Calculated properties

According to r2SCAN, SnDy3C (Pm-3m, no. 221) has an electrical resistivity at 300 K of 33.0 μΩ-cm.
At the r2SCAN level, SrAuIn2Ge (I4mm) shows an electrical resistivity at 300 K of 18.0 μΩ-cm.